m-HfO₂, Tiᵢ center, charge -1, spin 1/2, about C1 symmetry, nucleus: Hf with 7 O at 2.10 to 2.30 Å and 1 Ti at 2.51 Å, 2.51 Å from the atom with the most spin | PBEsol on HSE06 geometries (remark: hardly checked against measurements for such a metal; the orbital term is left out, and may be large; the isotropic part lacks core polarization) | isotropic ¹⁷⁷Hf hyperfine coupling a -3.72 MHz | axial ¹⁷⁷Hf hyperfine coupling b (A∥ = a + 2b) 3.12 MHz
HfSiO4 (space group I41/amd), vacancy of O next to a vacancy of Si, charge -3, spin 1/2, about Cs symmetry, nucleus: Hf with 7 O at 2.12 to 2.27 Å, with the most spin | HSE06 (remark: hardly checked against measurements for such a metal; the orbital term is left out, and may be large; the isotropic part lacks core polarization) | isotropic ¹⁷⁷Hf hyperfine coupling a 284 MHz | axial ¹⁷⁷Hf hyperfine coupling b (A∥ = a + 2b) 17.3 MHz
ZrHfO₄ (space group Pc), (V_O–V_O) defect complex, polar orthorhombic phase, Hf and Zr in alternate (001) planes, charge +1, spin 1/2, on the O site with 1 Hf and 2 Zr at a mean 2.11 Å and the O site with 2 Hf and 2 Zr at a mean 2.19 Å, about C1 symmetry, nucleus: Hf with 7 O at 2.04 to 2.26 Å, 6.5 Å from the atom with the most spin | PBEsol on HSE06 geometries (remark: the isotropic part lacks core polarization) | isotropic ¹⁷⁷Hf hyperfine coupling a 13.3 MHz | axial ¹⁷⁷Hf hyperfine coupling b (A∥ = a + 2b) 0.39 MHz